Crystal, Symmetry, Functional, Result
TaNi2Te2Se, "P21/m, #11", r2SCAN+rVV10, imaginary dielectric function ε2 (interband only) at 3 eV 12; imaginary dielectric function ε2 (interband only) at 5 eV 7.8
Pd5Au6Zn, Cmmm, r2SCAN, free-carrier plasma energy without interband screening 5.94 eV; smallest eigenvalue of the unscreened plasma frequency tensor 5.18 eV; quasi-static Q_LSPR (−ε1/ε2) at 633 nm 0.48; solar absorptivity of the opaque material 34 %; visible light transmittance of a 10 nm film 30 %; spectral extent of optical hyperbolicity 0.00 eV
ScNiGa3, "Pnma, #62", r2SCAN, wavelength of the reflectance dip 530 nm; reflectance at the local minimum of the reflection spectrum 49 %
Sr4ZnAl, "P4/mmm, #123", r2SCAN, K0 19 GPa